{"formula": "hexagonal Mg3Pd2Sc3", "sg": "#189", "xc": "r²SCAN", "remark": "metallic, and in good metals electrons carry most of the heat", "bulk over shear modulus": 3.20, "longitudinal sound speed [km/s]": 4.96, "transverse sound speed [km/s]": 2.33, "mean sound speed [km/s]": 2.62, "Debye temperature [K]": 285, "minimum lattice thermal conductivity [W/(m K)]": 0.71}
{"formula": "triclinic B2BaMg2O6", "sg": "#2", "xc": "r²SCAN", "bulk modulus [GPa]": 70}
{"formula": "monoclinic Co6MgO16Zn4", "sg": "#8", "xc": "HSE", "sizes of the largest moments within atomic spheres (Co) [μB]": 0.99, "sizes of the largest moments within atomic spheres (O) [μB]": 0.22}
{"formula": "tetragonal Al2CuMn", "sg": "#123", "xc": "r²SCAN", "largest spin moment within a sphere [μB]": 3.05}
{"formula": "triclinic KNiO8Se2", "sg": "#2", "xc": "r2SCAN+U", "Neel temperature [K]": 7.1, "mean field temperature [K]": 17, "Curie Weiss temperature [K]": 4.5, "magnon bandwidth [meV]": 14, "fastest magnon speed [km/s]": 3.7}
{"formula": "orthorhombic CoSiTm", "sg": "#62", "xc": "r²SCAN", "electrons per atom (filled shells, Tm 5d)": 2.3, "band centre from the Fermi level (filled shells, Tm 5d) [eV]": -2.70, "electrons per atom (filled shells, Co 3d)": 7.9, "band centre from the Fermi level (filled shells, Co 3d) [eV]": -1.87, "electrons per atom (filled shells, Si 3p)": 3.1, "band centre from the Fermi level (filled shells, Si 3p) [eV]": -3.09}
{"formula": "trigonal Bi2Mg2Sr", "sg": "#164", "xc": "r2SCAN+rVV10", "bulk over shear modulus": 1.46, "longitudinal sound speed [km/s]": 3.55, "transverse sound speed [km/s]": 2.13, "mean sound speed [km/s]": 2.35, "Debye temperature [K]": 221, "minimum lattice thermal conductivity [W/(m K)]": 0.43}
{"formula": "Nd2CdGe2", "sg": "P4/mbm", "xc": "r²SCAN", "elastic constant (C11) [GPa]": 102, "elastic constant (C12) [GPa]": 53.9, "elastic constant (C13) [GPa]": 57.9, "elastic constant (C33) [GPa]": 124, "elastic constant (C44) [GPa]": 70.0, "elastic constant (C66) [GPa]": 54.3}
{"formula": "CsSeH", "sg": "P21/m", "xc": "r2SCAN+rVV10", "energy above hull [meV/atom]": 23, "cohesive energy [eV/atom]": 2.81, "density [g/cm³]": 4.16}
{"formula": "triclinic Cr2F12Zn", "sg": "#2", "xc": "r2SCAN+U+rVV10", "quadrupole coupling size (Cr) [MHz]": 37.8, "highest NQR line (Cr) [MHz]": 19.6}
{"formula": "monoclinic MnNa2S6V2", "sg": "#12", "xc": "r²SCAN", "energy of formation [eV/atom]": -1.19}
{"formula": "triclinic C22H10Cl4N2", "sg": "#2", "xc": "HSE", "computed band gap [eV]": 2.01}
{"formula": "monoclinic ordered InI0.2Cl0.8", "sg": "#12", "xc": "r2SCAN+rVV10", "volume [Å³/atom]": 30.5}
{"formula": "orthorhombic Al4CuPdY2", "sg": "#38", "xc": "r²SCAN", "reflectance (450 nm) [%]": 54, "reflectance (550 nm) [%]": 56, "reflectance (633 nm) [%]": 55, "reflectance (650 nm) [%]": 56}
{"formula": "trigonal Cs3KO8Os2", "sg": "#164", "xc": "r²SCAN", "volume [Å³/atom]": 21.6}
{"formula": "Sr3Y4S8", "sg": "C2/m", "xc": "r2SCAN+rVV10", "absorption of a small sphere in water (400 to 700 nm) [μm²/μm³]": 2.4, "absorption of a small sphere in water (700 to 1350 nm) [μm²/μm³]": 27}